Simulation summary

Compound & Space group & Functional & Valence band edge splitting ΔEv between spin channels [eV] & Fully spin-polarised energy range at the bottom of the conduction band [eV] \\
\hline
Ac2MgNpS6 & P21/c, monoclinic & r²SCAN+rVV10 & 0.69 & 0.58 \\
C18H8CuF4N2O4 & P-1, triclinic & r²SCAN+rVV10 & 0.27 & 0.50 \\
copper(II) tetracyanoborate (CuB2C8N8) & C2/m, monoclinic & r²SCAN+rVV10 & 0.69 & 2.67 \\
Rb3LiPu2S6 & C2/m, monoclinic & r²SCAN+rVV10 & 0.78 & 1.30 \\
LaEu3V4O16 & C222, orthorhombic & r2SCAN & 0.25 & 2.71 \\
barium hexafluoroiridate(IV) (BaIrF6) & R-3, rhombohedral & r2SCAN & 0.29 & 2.73 \\
Mn3OF8 & Cc, monoclinic & r²SCAN+U & 1.03 & 1.83 \\
KPu2Cl6 & P-31m & r²SCAN+U & 4.38 & 1.78 \\
TiV3O8 & P1, triclinic & r²SCAN+U & 2.18 & 0.85 \\
AgAu2O4 & I41/a, tetragonal & r2SCAN & 0.25 & 1.09 \\
Li2AgPuCl6 & R3, rhombohedral & r²SCAN+U & 0.58 & 1.67 \\
Zn2Mn3O8 & Pmn21, orthorhombic & r²SCAN+U & 0.28 & 0.59 \\
Cd2Co3O8 & P-1, triclinic & r²SCAN+U & 0.08 & 0.02 \\
C12H8Br2CoN4 & Pnnm, orthorhombic & r²SCAN+rVV10 & 0.01 & 0.42 \\
Np2H2I3Cl & P3m1, trigonal & r²SCAN+rVV10 & 1.61 & 0.66 \\
FrTiTe2 & C2/c, monoclinic & r²SCAN+rVV10 & 0.64 & 0.26 \\